Computed values

At the PBE+D3(BJ) level, a neutral S-on-Te antisite in WMoS3Te (Imm2) (24-atom cell) shows a mean outward shift of the defect site's first shell of neighbours of -0.054 Å and a largest shift of a host atom of 0.058 Å.

At the r²SCAN level, a neutral aluminum vacancy in AlIn2NAs2 (No. 44) (30-atom cell, from the pure elements) shows a defect formation energy of 2.87 eV.